DFT results

With HSE06 on r2SCAN geometries, we obtain for an In atom (neighbours O at 2.02, 2.04, 2.12 and 2.13 Å; nearest metal Ga at 3.17 Å; 2.48 Å from the defect) at an O vacancy (charge +2; the missing O was bonded to 1 In, 2 Ga and 1 Zn; nearest metals Ga at 1.9 Å, Ga at 2.0 Å, Zn at 2.1 Å, In at 2.5 Å and Zn at 3.7 Å) in amorphous InGaZnO4 of low density (5.24 g/cm³) (remark: such values missed their lab check, which had only other elements; a learned potential made the glass; includes a lasting rearrangement of the glass) a quadrupole coupling C_Q of ¹¹⁵In of -347 MHz and a field-gradient asymmetry η of 0.26. With r²SCAN, we obtain for a near-interface Si dangling-bond defect (two Ge neighbors, one O neighbor) in HfO₂/SiO₂/strained Si₀.₇₅Ge₀.₂₅(001) (lattice-matched in plane to Si) (0.4 Å into the Si0.75Ge0.25 from interface 4, the lower (001) face of Si0.75Ge0.25 against SiO2, total charge 0, reaction: Si• + NH3 → Si-NH2 + H) (remark: one path at one site in one model; the bonds that change differ from those named; the released atom ends up bonded, not free; a doubtful saddle; no saddle lies above both ends; not checked against measurements) an energy of the transition state relative to the neutral dangling bond alone and NH3 in the gas of -0.01 eV. With transition-state theory on r2SCAN+rVV10, we obtain for the reaction aniline → NHPh* + H* (dissociative adsorption) on unpassivated Mo(110) surface (1.12 nm² cell) (remark: this method missed its lab check on barriers) a log10 of the rate constant of crossing the barrier in s⁻¹ (from the adsorbed state, 100 °C) of 3.2, a log10 of the rate constant of crossing the barrier in s⁻¹ (from the adsorbed state, 200 °C) of 5.3, a log10 of the rate constant of crossing the barrier in s⁻¹ (from the adsorbed state, 300 °C) of 6.7 and a log10 of the rate constant of crossing the barrier in s⁻¹ (from the adsorbed state, 400 °C) of 7.7. With LDA, we obtain for Sn-doped rutile TiO₂ (1 Sn replacing Ti in 8 formula units) ((101) film clamped to the lattice of RuO2, space group P-1, the ideal rutile cell's axes) (remark: not checked against measurements; for one orientation of the dopants) a lattice constant a of 4.589 Å, a lattice constant b of 4.430 Å, a lattice constant c of 2.968 Å, a volume per formula unit of 30.16 Å³ and a largest deviation of a cell angle from 90° of 1.6 degrees.